First-principles data

Within DFT-r2SCAN, Zn₅OS₄ in I4̄m2 is found to have a shear modulus of 36 GPa and a Young's modulus of 96 GPa. Within r²SCAN+U, NiAs₂O₆ in P3̄1m (remark: without scattering by spins) is found to have a lattice thermal conductivity along a at 300 K by the Boltzmann equation in r2SCAN+U of 26.07 W/(m K), a lattice thermal conductivity along b at 300 K by the Boltzmann equation in r2SCAN+U of 26.07 W/(m K), a lattice thermal conductivity along c at 300 K by the Boltzmann equation in r2SCAN+U of 15.09 W/(m K), a lattice thermal conductivity in its best direction at 300 K by the Boltzmann equation in r2SCAN+U of 26.07 W/(m K) and a mean lattice thermal conductivity with one isotope of each element at 300 K by the Boltzmann equation in r2SCAN+U of 22.61 W/(m K).